Calculated properties

Compound, System, Theory, Carbon-13 contact hyperfine coupling [MHz], b(¹³C) (where A∥ = a + 2b) [MHz], Local spin population from Voronoi analysis [electrons]
diamond (carbon), "Cr on a lattice site, charge 0, spin 1, about Td symmetry, nucleus: C with 4 C at 1.52 to 1.55 Å, 3.92 Å from the atom with the most spin, mean of 12 alike", PBEsol on HSE06 geometries, -0.02, 0.29, 0.000